Calculations on the monoclinic Hf2N2O (001) surface (space group C2/c, #15) (4.8 Å thick layer) with DFT-PBEsol yield an ionisation energy of 2.66 eV.

With DFT-PBEsol, we obtain for the rutile HfO2 (100) surface (space group P42/mnm, #136) (7.2 Å thick layer) an electron affinity χ of 3.79 eV. Experimentally, HfO2 (phase not stated) has an electron affinity of 2.7 eV.

With DFT-PBE, we obtain for the tetragonal NiCuAl2 (110) surface (space group P4/mmm, #123) (10.4 Å thick layer) an avg. NN distance r_NN of 2.494 Å, a slab thickness d between the centres of the outermost atoms of 8.466 Å and a shortest interatomic distance d_min of 2.412 Å.

With DFT-PBE, we obtain for In substituting for Sn in SnSi7 (space group P-43m) (1 in 4) a lattice parameter a of 5.610 Å, a mean dopant–neighbour distance over the 4 closest atoms of 2.536 Å and a lattice volume change on a per-atom basis of -0.052 %.